We ran LDA on hexagonal Sn$_{3}$Y$_{5}$ (space group No. 193) and found that its net magnetic moment μ is 0.00 μ_B/atom. We ran SCAN on tetragonal La$_{3}$Si$_{2}$ (space group No. 127) and found that its net magnetic moment μ is 0.17 μ_B/atom. We ran HSE06+D3 on beta-FeO$_{4}$S (remark: D3 may have made this false; in its own antiferromagnetic order) and found that its net magnetic moment μ is 0.00 μ_B/atom. When Ba2GdInTe5 (space group Cmc21) is calculated with rVV10 (remark: in its own antiferromagnetic order), the net magnetic moment μ is 0.00 μ_B/atom. We ran LAK on tetragonal GdRh$_{2}$Si$_{2}$ (space group No. 139) (remark: in its own antiferromagnetic order) and found that its net magnetic moment μ is 0.00 μ_B/atom. We ran PBE+D3 on A15 IrTi$_{3}$ and found that its net magnetic moment μ is 0.00 μ_B/atom. When tetragonal B$_{4}$Ce (space group No. 127) is calculated with revPBE+D3, the net magnetic moment μ is 0.00 μ_B/atom. When skutterudite LaOs$_{4}$Sb$_{12}$ is calculated with GGA-PBEsol, the net magnetic moment μ is 0.00 μ_B/atom.